formula, system, method, remark, ¹⁷O C_Q [MHz]
amorphous InGaZnO4 of low density (5.53 g/cm³), "O atom (bonded to 1 In and 2 Ga; 2.97 Å from the defect) at an O vacancy holding one H (charge +1; as H on metal; the missing O was bonded to 1 In and 2 Ga; nearest metals Ga at 1.7 Å, In at 2.2 Å, Ga at 2.5 Å, Zn at 3.0 Å and Ga at 3.5 Å)", HSE06 on r2SCAN geometries, such values missed their lab check; a learned potential made the glass, 3.93